InSe, sheet by r2SCAN+rVV10 => calculated direct gap Eg,dir 2.130 eV
GaSe, sheet, two layers, turned 180°, Se over Se by PBE+D3(BJ) => calculated direct gap Eg,dir 1.732 eV